Simulation summary

SrPd2Ge2 (I4/mmm) by r2SCAN → volume 20 Å³ per atom
orthorhombic Mo4B (Cmcm, No. 63) by r2SCAN → volume 14 Å³ per atom
orthorhombic CoIBr (I2_12_12_1, No. 24) by r2SCAN+rVV10 → volume 32 Å³ per atom
orthorhombic Rb3SbTe4 (Pnma, No. 62) by r2SCAN+rVV10 → volume 43 Å³ per atom
triclinic NbMg3O5 (P1, No. 1), treated as non-magnetic by r2SCAN → volume 10 Å³ per atom
CoGaAl (F-43m) by r2SCAN → volume 15 Å³ per atom
tetragonal Rb4SiO4 (rubidium orthosilicate) (I-4, No. 82) by r2SCAN → volume 21 Å³ per atom
rhombohedral GaBiO3 (R-3, No. 148) by r2SCAN → volume 15 Å³ per atom
ZrSiSe4 (Cmcm) by r2SCAN+rVV10 → volume 25 Å³ per atom
trigonal Ti2Sc4O3N3 (P-3m1, No. 164) by r2SCAN → volume 11 Å³ per atom
monoclinic TiAu2CuSe4 (P2/m, No. 10) by r2SCAN+rVV10 → volume 22 Å³ per atom
hexagonal Pd3CoAs2 (P-62m, No. 189) by r2SCAN → volume 14 Å³ per atom
orthorhombic V2IrO7 (Cmmm, No. 65) by r2SCAN+rVV10 → volume 21 Å³ per atom
Li6MnO4 (P-42m) by r2SCAN+U → volume 9 Å³ per atom
BaZnTi2N4 (Ama2) by r2SCAN → volume 17 Å³ per atom
tetragonal Ga9W (P4/nmm, No. 129) by r2SCAN → volume 19 Å³ per atom
triclinic Sc2NiSbO6 (P-1, No. 2) by r2SCAN+U+rVV10 → volume 13 Å³ per atom
SnVF4 (P21/c) by r2SCAN+U+rVV10 → volume 14 Å³ per atom
triclinic Nb2SnO5 (P1, No. 1) by r2SCAN+rVV10 → volume 15 Å³ per atom
Mn2MoO6 (P-31m) by r2SCAN+U → volume 10 Å³ per atom
HgSiSF6 (P-1) by r2SCAN → volume 14 Å³ per atom
monoclinic HfSiF8 (P2_1, No. 4) by r2SCAN+rVV10 → volume 14 Å³ per atom
monoclinic Cu3BiFr2F11 (Cm, No. 8) by r2SCAN+U → volume 17 Å³ per atom
rhombohedral LiSbF6 (lithium hexafluoroantimonate) (R-3, No. 148) by r2SCAN+rVV10 → volume 12 Å³ per atom
orthorhombic Fe2LuGeC (Cmcm, No. 63) by r2SCAN → volume 14 Å³ per atom
Mn2ZnSb2 (Amm2) by r2SCAN → volume 21 Å³ per atom
hexagonal PbAgSc (P6_3/mmc, No. 194) by r2SCAN → volume 22 Å³ per atom
orthorhombic Sn2HfO6 (Pmn2_1, No. 31) by r2SCAN+rVV10 → volume 12 Å³ per atom
LiHfNiAl (F-43m) by r2SCAN → volume 14 Å³ per atom
tetragonal SnSr3OSe4 (I4cm, No. 108), treated as non-magnetic by r2SCAN → volume 27 Å³ per atom
CoScVS4 (P3) by r2SCAN+rVV10 → volume 19 Å³ per atom
orthorhombic Fe3BiO6 (Pna2_1, No. 33) by r2SCAN+U+rVV10 → volume 12 Å³ per atom